Calculated properties

Li3Ag (Fm-3m) by DFT-LDA → density of states within about 0.4 eV of the Fermi level 0.363 states/eV per atom